{"compound": "uncovered (110) face of tungsten", "system": "surface W atom (bonded to 10 W, and to 2 C of the adsorbate; level with the adsorbate-free surface's top heavy atom; one of 2 alike) beside intact adsorbed HfCp(NMe2)3, coverage 0.88 per nm²", "method": "RPBE ΔSCF on r²SCAN+rVV10 geometries", "remark": "its lab check passed, but had no case like this; partly dissociated, with a bond stretched by over 18%", "W 4f7/2 binding energy (referenced to the Fermi level, calibrated to one measured line) [eV]": 31.02, "W 4f7/2 CLS relative to the substrate component [eV]": -0.37}